Calculations on a Ti3NiC(011) slab [Cmcm, no. 63] (non-spin-polarized) with r2SCAN yield a work function of 4.0 eV. Calculations on a Hf2AlSi2(210) slab [P4/mbm, no. 127] with r2SCAN yield a work function of 4.3 eV. With r2SCAN, we obtain for a V4MoMn(102) slab [P4/mmm, no. 123] a work function of 4.3 eV. Calculations on a Hf3Cu4Si2(20-21) slab [P-62m, no. 189] with PBEsol yield a work function of 4.2 eV. Calculations on an Y4C5(10-1) slab [P2/m, no. 10] with r2SCAN yield a work function of 3.6 eV. With r2SCAN, we obtain for a Ti3C2 MXene(0001) slab [P63/mmc, no. 194] a work function of 4.7 eV. With r2SCAN, we obtain for the (011) surface of ScPtSi2 [Pnma] a work function of 3.2 eV. Calculations on the (110) surface of YRu2SiC [Cmcm] with r2SCAN+rVV10 yield a work function of 3.3 eV. Calculations on an Ir3Sn4(101) slab [Pnma, no. 62] with PBEsol yield a work function of 4.4 eV. Calculations on a Mn3Ru2Si3(0001) slab [P63/mcm, no. 193] with r2SCAN yield a work function of 4.0 eV. Calculations on a Sc2Pt9Sb(113) slab [P4/mmm, no. 123] with r2SCAN+rVV10 yield a work function of 5.0 eV. With r2SCAN+rVV10, we obtain for the (11-20) surface of Ti3NiZn2 [P-3m1] a work function of 4.4 eV. Calculations on a Nb3C2(01-15) slab [R-3m, no. 166] with r2SCAN yield a work function of 4.1 eV. With r2SCAN, we obtain for a LaCuGa3(110) slab [I4mm, no. 107] a work function of 3.6 eV. Calculations on a Zr4IrCu(332) slab [I422, no. 97] with r2SCAN yield a work function of 3.9 eV. Calculations on the (01-12) surface of Cr5Si [P-3m1] with r2SCAN yield a work function of 4.8 eV.